* ZrHfC in R3m: SevenNet-l3i5 (machine-learned potential) ΔHf -0.72 eV/atom
* TaNi2 in I4/mmm: DFT-PBE ΔHf -0.34 eV/atom
* L12 Zr3Al: PET-OMAD-S (machine-learned potential) ΔHf -0.32 eV/atom
* Zr2HfCN2 in P-3m1: DFT-PBEsol ΔHf -1.62 eV/atom
* LuZnSn in F-43m: PET-OMAD-S (machine-learned potential) ΔHf -0.40 eV/atom
* NiCuIn in I4mm: DFT-PBEsol ΔHf -0.01 eV/atom
* Ag3Rh in Pm-3m: DFT-PBEsol ΔHf 0.24 eV/atom
* Ti2PtAl in P4/mmm: DFT-PBEsol ΔHf -0.61 eV/atom